First-principles data

[r²SCAN+D4] tetragonal AlKSiO4 [I-4] (remark: without LO-TO splitting): highest optical phonon frequency at Γ = 1031 1/cm